First-principles data

formula  case  theory  remark  activation energy in the easiest direction minus the bulk value [eV]  effective boundary activation energy with segregation, Qgb + E_seg, minus the bulk activation energy (lowest-Q direction) [eV]
W diffusion along the Σ13 (31-40)[0001] symmetric tilt grain boundary in hcp Ru  -  PBEsol  the same calculation in r2SCAN missed its lab check; may depend on the cell's width  -2.36  -2.69
Pd diffusion along the coincidence interface of Cu(111) with β-Si₃N₄(0001)  matched at 9:1 surface cells, rotated by 0°, Si3N4 strained by -0.3% and -0.3%  RPBE  the same calculation in r2SCAN missed its lab check; an idealized interface; may depend on the cell's width  -0.18  -0.29
O diffusion along the coincidence-site-lattice interface between Mo(110) and N-terminated TiN(111)  matched at 14:13 surface cells, rotated by 0.8°, TiN strained by 0.2% and -2.7%  RPBE  the same calculation in r2SCAN missed its lab check; an idealized interface; the path in the bulk is nearly flat, and its top is unsure  1.50  -0.30
O diffusion along the Σ7 (321)[-111] symmetric tilt grain boundary in bcc Mo  -  RPBE  the same calculation in r2SCAN missed its lab check; the path in the bulk is nearly flat, and its top is unsure  0.34  -1.89
Ru diffusion along the coincidence interface between Rh (111) and the O-terminated (0001) face of α-quartz SiO₂  matched at 13:4 surface cells, rotated by 13.9°, SiO2 strained by -1.5% and -1.5%  r²SCAN  this method missed its lab check; an idealized interface; not relaxed in its magnetic state  -1.23  -1.47